solid PdCl$_{2}$ (space group Pnnm), etch reaction PdCl2(s) + NMe3(g) → PdCl2(NMe3)(g) by RPBE//r2SCAN+rVV10 (remark: only r2SCAN+rVV10 has a lab check's verdict) → overall reaction energy per atom removed 0.30 eV
α-AlF$_{3}$ (space group R$\bar{3}$c, no. 167), C$_\text{Al}$ center by r²SCAN (remark: the spin is unsure) → on-site magnetic moment of C in the -4 charge state, integrated over the PAW sphere 0.47 μB
hexagonal AlN (space group P6$_{3}$mc, no. 186), substitutional Ti on the Al site at a perfect basal ⟨a⟩ screw dislocation, Burgers vector 1/3⟨11-20⟩, line along ⟨11-20⟩, core structure: shuffle set, in the middle of a six-membered ring, one defect per 12.4 Å of line by dielectric-dependent r2SCAN hybrid on r2SCAN geometries (remark: the same calculation in r2SCAN missed its lab check in Si) → defect–dislocation binding energy for q = +1, positive for attraction 0.68 eV
OH-covered monoclinic HfO$_{2}$($\bar{1}$11) (2.3 terminal OH nm⁻², 2.3 bridging OH nm⁻²), band of the skeletal bend at C bonded to two C and N (mixed with the skeletal bend at CH bonded to two C; the 2nd highest in wavenumber of 3 such; one mode per cell) at the reacting site after the step OH* + aniline → NHPh* + H2O, 1.3 nm² surface cell by r2SCAN+rVV10 (remark: such values missed their lab check in r2SCAN+rVV10; the product may have lower forms) → harmonic vibrational wavenumber ν̃ 558 cm^-1